Within transition-state theory on r2SCAN+rVV10, the reaction WF6 → WF5* + F* at a full inhibitor layer of acetic acid (bound by AcOH + OH* → C2H3O2* + H2O; 3.4 per nm²) on amorphous SiO2 with 4.1 OH per nm² (1.45 nm² cell, gas at 10 Pa) (remark: not checked against measurements; one patch of a glass that a learned potential made; the slab has a lower form; with estimated vibrations) is found to have a lg(A/s⁻¹) for the forward reaction of the adsorbed reactant, T = 400 °C of 10.6 and a decadic logarithm of the rate coefficient in s⁻¹ for reaction out of the adsorbed state at 400 °C of 3.4.
the gas-phase dissociative electron attachment e⁻ + Si(OH)3(OEt) → Si(OH)2(OEt) + OH⁻ was studied in B2GP-PLYP-D3(BJ)//ωB97X-D3(BJ) (remark: not checked against measurements), where its thermodynamic threshold energy at 0 K equals 4.08 eV.